- (0001) surface of β-Si₃N₄ bearing 6.0 NH₂ and 6.0 NH per square nanometer, band of the Si-N stretch of NH2 bonded to Hf and Si (mixed with the motion of the slab's own bonds; 5 modes per cell) at the reacting site before the step N-HfCl3* + N2H4 → N-HfCl2(NHNH2)* + HCl (earlier: HfCl4 binds at N-H and loses Cl as HCl), cell area 1.5 nm²: rev-vdW-DF2 mean length of the stretching bonds 1.771 Å
- SiO₂(101) (α-cristobalite, 4.9 single silanols/nm²), band of the O-H stretch of OH bonded to Hf and Si (one mode per cell) at the reacting site before the step O-Hf(OMe)3* + H2S → O-Hf(OMe)2(SH)* + MeOH (earlier: Hf(OMe)4 monomer binds at O-H and loses OMe as MeOH), cell area 1.6 nm²: r2SCAN+rVV10 mean length of the stretching bonds 0.969 Å, Cartesian force constant between the bond's two atoms (along the bond) 46.0 eV/Å²